Computed values

amorphous HfO$_2$ with 6.7 OH groups/nm², C atom (in CO2; bonded to 2 O, and to O of the surface) of reacted CO2 (turned into CHO3 (with OH from the slab, on Hf)), surface concentration Γ = 0.84 nm⁻² by PBEsol ΔSCF on r2SCAN+rVV10 geometries (remark: not checked against measurements; one small patch, and a learned potential made the glass; other products may be lower; less sure, as electrons probably drifted into a level that the hole pulls down) -> core-level C 1s binding-energy shift (relative to C bonded to 2 O in gaseous CO2) -3.45 eV
single Na atom on suspended single-layer 1H-MoS$_2$ with one V_S in the top face, activated state for permeation through the membrane by r2SCAN+rVV10 -> deformation energy of the sheet 6.13 eV
polar orthorhombic (Pca21) HfO2 with uncompensated vacancies on 3.12% of the O sites, clamped to the polar phase's (001) plane at 0% biaxial strain, in its own lowest orientation, Hf32O62 cell by HSE06 on r2SCAN+rVV10 geometries (remark: not checked against measurements) -> calculated band gap (counting any defect levels) 2.2 eV
aqueous [Ni(C7H3NO4)(H2O)3], octahedral, triplet, ligand bound by 2 carboxyl O and 1 ring N; ligand, in any protonation state: dipicolinate by ωB97M-V/SMD//B3LYP-D4 with no outer waters -> intrinsic atomic orbital charge on Ni 1.38 e, intrinsic atomic orbital charge on the dipicolinate ligand -1.64 e, mean intrinsic atomic orbital charge per water ligand 0.09 e, intrinsic atomic orbital charge on the most positive H 0.434 e, spin population on Ni 1.75